rhodium monosilicide (RhSi) (space group Pnma, orthorhombic), zinc diffusing by the vacancy mechanism, on Si's site, paired with a vacancy of Si, axes b < a < c / optB86b-vdW on r²SCAN geometries (remark: the same calculation in r2SCAN missed its lab check) / Ea for diffusion at constant cv: 0.62 eV
amorphous indium gallium zinc oxide with an atomic ratio of In:Ga:Zn = 2:1:1, In atom (neighbours O at 2.08, 2.14, 2.23, 2.26 and 2.27 Å; nearest metal In at 3.06 Å; 2.57 Å from the defect) at an O vacancy with one H 2.3 Å away (charge 0; as H on metal; the missing O was bonded to 4 In; the metals nearest to the vacant site are In at 1.9 Å, In at 2.3 Å, In at 2.6 Å, In at 2.8 Å and In at 3.5 Å) / LAK on r²SCAN geometries (remark: not checked against measurements; a learned potential made the glass; the isotropic part lacks core polarization; this form is never the stable one in HSE06) / isotropic part of the ¹¹⁵In hyperfine tensor: 170 MHz / principal value of A(¹¹⁵In) with the smallest magnitude: 160 MHz / ¹¹⁵In HFCC (intermediate-magnitude principal component): 161 MHz / ¹¹⁵In HFCC (largest-magnitude principal component): 189 MHz
amorphous Ga-Zn oxide (Ga:Zn = 2:1), O atom (neighbours Ga at 1.99 Å (which has 6 O), Ga at 2.01 Å (4 O), Zn at 2.08 Å (4 O), Ga at 2.17 Å (5 O); 2.62 Å from the defect) at an O vacancy (charge +1; the missing O was bonded to 2 Ga and 1 Zn; nearest metals Ga at 1.7 Å, Ga at 1.8 Å, Zn at 2.1 Å, Zn at 3.1 Å and Ga at 3.3 Å) / LAK on r²SCAN geometries (remark: not checked against measurements; a learned potential made the glass; this form is never the stable one in HSE06) / A_iso(¹⁷O): -89.0 MHz / ¹⁷O hyperfine coupling Axx (smallest-magnitude principal value): -71.0 MHz / principal ¹⁷O hyperfine coupling constant of intermediate magnitude: -71.0 MHz / principal ¹⁷O HFCC (largest in magnitude): -124 MHz
SiO₂ on a 4H-SiC(1-100) substrate, O vacancy (charge +2; 4.6 Å into the amorphous SiO2 from the interface; nearest its centre are O at 2.5 Å, O at 2.8 Å and Si at 3.2 Å) in a stack / PBEsol on HSE06 geometries (remark: atoms' shifts narrowly missed their lab check; one small model of the interface; atoms move off their sites) / defect-induced initial-state Si 2p core-level shift for one atom 3.4 Å from the defect center: 1.06 eV / defect-induced initial-state O 1s core-level shift for one atom 3.5 Å from the defect center: 1.28 eV / defect-induced initial-state Si 2p core-level shift for one atom 3.5 Å from the defect center: 0.80 eV / defect-induced initial-state O 1s core-level shift for one atom 3.6 Å from the defect center: 0.89 eV / initial-state O 1s BE shift due to the defect for the atom with the lower of 2 distinct values 3.7 Å from its center: 0.61 eV / defect-induced O 1s core-level binding energy shift (initial-state approximation, single atom at 3.7 Å from the defect centre, higher-valued of 2 groups there): 1.02 eV
H₂O₂/NH₃ oxidation of the Ge-Ge bond in GeH(GeH₃)(OH)-GeH₃, a cluster model of germanium, in water, 3 further explicit waters, etchant at 1 mol/L, its parts already together, one-step oxidation / PBE0-D3(BJ)/SMD//B3LYP-D4 (remark: this method missed its lab check) / G_rel of the reactant complex (RC) at 25 °C, with the infinitely separated reactants set to zero: 15.9 kJ/mol / Gibbs energy of the transition state relative to the separated reactants (2 Ge-O bonds form, Ge-Ge breaks, O-O breaks and H transfer, 25 °C): 99.1 kJ/mol / relative Gibbs energy of the post-reaction complex (25 °C, separated reactants as zero): -332.4 kJ/mol
Bi on Ti's site in amorphous Ru50Ti50, mean over sites / PBEsol on r²SCAN geometries (remark: not checked against measurements; a learned potential made the glass; only 1 site gave a value; sites were chosen for an easy hop of the host's atom) / Eb(solute–V_Ti), neighbouring pair, positive for attraction: 0.40 eV / migration barrier into a neighboring Ti vacancy: 0.37 eV
(010)-oriented β-Ga₂O₃ with a hydroxylated surface (terminal OH: 5.8 × 10¹⁴ cm⁻², bridging OH: 5.8 × 10¹⁴ cm⁻²), surface Ga atom (bonded to 5 O, and to Br of the adsorbate; 1.7 Å below the adsorbate-free surface's top heavy atom) beside reacted HBr (split into Br (on Ga) and H (on O)), coverage 0.73 per nm² / r²SCAN ΔSCF on r²SCAN+rVV10 geometries (remark: its lab check passed, but had no case like this; other products may be lower) / XPS chemical shift of Ga 2p3/2 from the substrate component: 0.01 eV / Ga 2p3/2 CLS in the initial-state approximation, relative to the substrate peak: -0.04 eV / Ga 2p3/2 final-state shift vs. the substrate line: 0.05 eV
wurtzite AlN with Mg on 8.33% of the cation sites and Zr on 8.33% of the cation sites, (0001) film at 0% biaxial strain, one quasi-random Al40Mg4Zr4N48 cell, uniform polarization reversal through the layered hexagonal structure / r²SCAN+rVV10 / mean anion displacement between the two polarization states, relative to the cations: 1.131 Å / mean effective charge of an anion over its switching displacement: -2.98 e
amorphous InZnO_x (In/Zn = 2/1), Zn atom (bonded to 4 O; to 5 O without the defect; 2.41 Å from the defect) at an O vacancy holding one H (charge +1; as H on metal; the missing O was bonded to 1 In and 2 Zn; nearest metals Zn at 1.9 Å, In at 1.9 Å, Zn at 2.4 Å, In at 3.4 Å and In at 3.5 Å) / LAK on r²SCAN geometries (remark: such values missed their lab check; a learned potential made the glass; the sign means little, as η is near 1) / ⁶⁷Zn NMR quadrupolar coupling parameter C_Q: 25.4 MHz
NH₂/NH-terminated β-Si₃N₄(0001) (6.0 NH₂ nm⁻², 6.0 NH nm⁻²), loss peak (mostly the twist of NH2 bonded to two Si) in the infrared difference spectrum (after less before, reacting groups only, field normal to the surface, 20 cm-1 line width) of the step N-MoF5* + N2H4 → N-MoF4(NHNH2)* + HF (earlier: MoF6 binds at N-H and loses F as HF; one surface proton had also moved), 1.5 nm² cell / r²SCAN+rVV10 (remark: not checked against measurements; the product may have lower forms) / magnitude of the negative IR difference peak per cell, as the intensity of one line of equal height: 38 km/mol
clean W(110) surface, band of the Mo-C stretch of C bonded to Mo and O (mixed with the skeletal bend at C bonded to Mo and O; 2 modes per cell) at the reacting site after the step Mo(CO)6 → Mo(CO)5* + CO*, 1.1 nm² cell / r²SCAN+rVV10 (remark: such values missed their lab check in r2SCAN+rVV10; the product may have lower forms) / intensity-weighted average harmonic wavenumber: 425 cm⁻¹
amorphous indium gallium zinc oxide with an atomic ratio of In:Ga:Zn = 3:2:1, O atom (bonded to 2 In and 1 Ga at 1.82 to 2.14 Å), defect-free, quenched sample 4 / LAK on r²SCAN geometries (remark: such values missed their lab check; a learned potential made the glass) / ¹⁷O quadrupole coupling C_Q (eQV_zz/h): 4.96 MHz
fourth intermediate in the aqueous cleavage of the Si-N bond of Si(NH2)F2-NHSiH3 (a cluster model of silicon nitride) by H3PO4 with H3O⁺, 3 further explicit waters, etchant at 1 mol/L, its parts already together, associative path; at this point: adduct / B3LYP-D4/C-PCM / Si-N bond distance (bond to the leaving group): 1.945 Å
(-111)-oriented monoclinic ZrO₂ after surface hydroxylation (4.5 × 10¹⁴ OH/cm² in bridging sites), C atom (in C3H9NOZr; bonded to 2 H, N and C) of the adsorbed product of the step (O)2Zr(NEtMe)2* + H2O → (O)2Zr(NEtMe)(OH)* + HNEtMe (earlier: Zr(NEtMe)4 binds at O-H and loses NEtMe as HNEtMe, then the grafted group loses NEtMe as HNEtMe to another O-H), coverage 0.75 per nm² / r²SCAN ΔSCF on r²SCAN+rVV10 geometries (remark: its lab check passed, but had no case like this; the product may have lower forms) / C 1s binding energy (referenced to the vacuum level of the adsorbate-free surface, calibrated to one measured line): 290.30 eV
bare Cu(111), N atom (bonded to 2 C and Sn, and to Cu of the surface; one of 2 alike) of intact adsorbed Sn(NMe2)4, coverage 0.67 per nm² / PBEsol ΔSCF on r²SCAN+rVV10 geometries (remark: its lab check passed, but had no case like this; partly dissociated, with a bond stretched by over 18%; at best metastable, as a reacted form is lower) / N 1s core-level binding energy relative to EF (calibrated against one experimental peak): 397.40 eV
ZrO₂, tetragonal, S.G. P42/nmc, cation sites 3.12% Zn and 3.12% W, stress-free, one quasi-random Zr30ZnWO64 cell / DFT-PBEsol (remark: the same calculation in r2SCAN+rVV10 missed its lab check) / ΔE relative to the polar Pca2_1 phase: 13.1 meV per formula unit
otherwise H-covered Si(001)-2×1, band of the C-Si stretch of SiH3 bonded to C (mixed with the symmetric Si-C stretch of C bonded to four Si; one mode per cell) at the reacting site after the step Si2H6(g) → SiH3* + SiH3* (at the two atoms of one dimer (bare Si and bare C)), 2.4 nm² cell / DFT-PBEsol (remark: not checked against measurements; the product may have lower forms; rough, from few k-points) / in-plane IR intensity per cell (x + y): 170 km/mol
ruthenium monosilicide (RuSi) (space group Pm-3m, cubic), rhenium diffusing by the vacancy mechanism, on Ru's site, paired with a vacancy of Ru / DFT (r2SCAN) / Bader charge on Re at the saddle point: -0.85 e / m_Re at the TS: 0 μ_B / transition-state relaxation volume: 3.1 Å^3 / nearest rhenium-silicon distance at the transition state: 2.34 Å
alpha-aluminum(III) oxide, germanium-silicon pair (GeAl–SiAl), charge -1, spin 1/2, about C3 symmetry, nucleus: O with 1 Si at 1.77 Å and 2 Al at 1.81 to 1.84 Å, 2.77 Å from the atom with the most spin, mean of 3 alike / DD-PBE0 on HSE06 geometries (remark: this charge is never the stable one) / Fermi contact hyperfine coupling a_iso of ¹⁷O: -28.4 MHz / anisotropic ¹⁷O hyperfine coupling constant b (A∥ = a + 2b): -4.09 MHz / eQV_zz/h at the ¹⁷O nucleus: 4.80 MHz / spin-up minus spin-down electron count in the atom's Voronoi cell: 0.040 electrons
Al2SbAs (space group P-4m2), Ir on Al's site, an ordered alloy / DD-RSH-CAM / spectral width of the emission at T = 300 K (e⁻ capture, initial q = +1): 0.24 eV
clean 2×1 Si(001) with all top-layer sites occupied by arsenic, neutral In atom on Si's site, 2.36 nm² cell / r²SCAN+rVV10 (remark: includes a rearrangement of the surface) / mean host–In bond length for substitutional In in the third atomic layer under a dimer row: 2.52 Å
amorphous In-Ga oxide (In:Ga = 3:1), O atom (bonded to 3 In; 3.08 Å from the defect) at interstitial H (charge -1; as H on metal; nearest metals In at 1.8 Å, In at 2.0 Å, Ga at 2.9 Å, In at 3.1 Å and In at 3.3 Å) / LAK on r²SCAN geometries (remark: such values missed their lab check; a learned potential made the glass; usually not the lowest form at this charge) / ¹⁷O quadrupole coupling C_Q (eQV_zz/h): 4.82 MHz
amorphous indium gallium zinc oxide with an atomic ratio of In:Ga:Zn = 3:1:1, O atom (bonded to 2 In and 2 Zn; 2.57 Å from the defect) at an O vacancy with one H 2.1 Å away (charge -1; as H on metal; the missing O was bonded to 1 In and 3 Zn; the metals nearest to the vacant site are Zn at 1.6 Å, Zn at 1.9 Å, In at 2.0 Å, Zn at 2.7 Å and Zn at 3.3 Å) / HSE06 on r²SCAN geometries (remark: such values missed their lab check; a learned potential made the glass; it may ionize in a larger cell; metals trap two of the electrons, and in HSE06 such forms are almost never as stable as charge +1) / ¹⁷O quadrupole coupling C_Q (eQV_zz/h): 5.14 MHz
amorphous indium gallium zinc oxide with an atomic ratio of In:Ga:Zn = 4:2:3, In atom (with a share of the trapped electrons; neighbours O at 2.18, 2.19, 2.20 and 2.30 Å; nearest metal In at 3.03 Å; 1.41 Å from the defect) at an O vacancy with one H 3.4 Å away (charge -1; as H on metal; the missing O was bonded to 1 In, 1 Ga and 2 Zn; the metals nearest to the vacant site are In at 1.4 Å, In at 2.1 Å, In at 2.1 Å, Zn at 3.0 Å and Ga at 3.4 Å) / DFT (r2SCAN) (remark: such values missed their lab check, which had only other elements; a learned potential made the glass; metals trap two of the electrons, and in HSE06 such forms are almost never as stable as charge +1; the sign means little, as η is near 1) / ¹¹⁵In C_Q: -117 MHz / η (EFG): 0.96
α-cristobalite SiO₂(101) surface with 4.9 single silanol groups per nm², band of the bend of OH bonded to Si (the lower in wavenumber of 2 such; one mode per cell) at the reacting site after the step O-HfI3* + H2S → O-HfI2(SH)* + HI (earlier: HfI4 binds at O-H and loses I as HI), 1.6 nm² cell / DFT-PBEsol (remark: not checked against measurements; the product may have lower forms; rough, from few k-points) / in-plane IR intensity per cell (x + y): 15 km/mol
splitting of SiF₃CH₃* into CH₃* and SiF₃* on the (010) face of NiSi terminated by nickel and silicon (b the shortest axis, c the longest) / rev-vdW-DF2 (remark: not checked against measurements) / surface reaction energy ΔE, each adsorbate in its own cell: -0.63 eV
subsurface fluorine occupying an interstitial position in Rh(100), the most weakly bound atom of an adsorbed layer of 10.4 F atoms/nm² (6 per cell), with the others left on the surface, most stable site up to 2.15 Å deep / rev-vdW-DF2 (remark: metastable, as a structure with another adatom moved lies lower) / Δz of F from the topmost clean-surface atoms (positive outward): -0.28 Å / F–Rh NN distance: 2.04 Å / distance from the F atom to its nearest F neighbor: 2.43 Å / nearest-neighbor F–F distance between this atom and the rest of the layer: 2.43 Å / partial charge on F from Bader analysis: -0.62 e
Zn:ZrO₂ in the antipolar Pbca phase, 3.12 cation% Zn, with compensating V_O on 1.56% of O sites, clamped to the polar phase's (111) plane at -2% biaxial strain, in its own lowest orientation, one quasi-random Zr31ZnO63 cell / r²SCAN+rVV10 (remark: not checked against measurements) / min(apc, bpc, cpc): 5.005 Å / intermediate-length cell edge in the pseudocubic setting: 5.062 Å / longest pseudocubic axis: 5.220 Å
hafnium zirconate (HfZrO₄) (space group Pc, monoclinic), yttrium replacing zirconium (YZr), polar orthorhombic phase, Hf and Zr in alternate (001) planes, charge 0, spin 1/2, about C1 symmetry, nucleus: Zr with 7 O at 1.98 to 2.27 Å, 3.12 Å from the atom with the most spin / PBEsol on HSE06 geometries (remark: a lower, rearranged state exists; the isotropic part is numerically unsure by about 3 MHz; the isotropic part lacks core polarization) / ⁹¹Zr Fermi contact term A_iso: 2.14 MHz
an O vacancy near the interface of nitrided SiO2 on Si0.75Ge0.25(110) strained to Si, 3.4 Å into the amorphous SiO2 from interface 1, at a site bonded to 2 Si / hybrid DFT (HSE06) (remark: one site in one model; one charge is only metastable; this method missed its lab check) / E(+2/0) − EV, with EV of amorphous SiO₂: 2.84 eV / E_CBM(a-SiO₂) − ε(+2/0): 4.63 eV / +1/0 trap level above the Si₀.₇₅Ge₀.₂₅ valence band edge: -1.74 eV / distance below the Si₀.₇₅Ge₀.₂₅ CBM of the Fermi level at which charge states +1 and 0 have equal formation energy: 2.64 eV / E(+1/0) − EV, with EV of amorphous SiO₂: 2.07 eV / E_CBM(a-SiO₂) − ε(+1/0): 5.40 eV
tantalum heminitride (Ta₂N) (space group P-3m1, trigonal), random distribution of F on the N sublattice, 12.1 per 100 lattice sites, or 36% of the N sites / DFT-PBEsol (remark: the lattice partly rebuilt itself on relaxing; a cell changed shape, which a film might not allow) / typical nearest-neighbour F–F separation: 2.27 Å / typical shortest F–N distance for each F atom: 2.68 Å / typical shortest F–Ta distance for each F atom: 2.13 Å / typical nearest-neighbour N–N separation: 3.02 Å / typical shortest N–Ta distance for each N atom: 2.13 Å / typical nearest-neighbour Ta–Ta separation: 2.78 Å
HCO* on N(CH₃)₂-precovered Mo(110), 4.5 N(CH₃)₂ nm⁻², 1.12 nm² cell / r²SCAN+rVV10//rev-vdW-DF2 (remark: the same calculation in rev-vdW-DF2 missed its lab check on clean surfaces) / reaction energy to form it from the gases CH₄, H₂O and H₂: 0.62 eV / change in adsorption energy relative to the clean surface (positive = weaker binding): 0.37 eV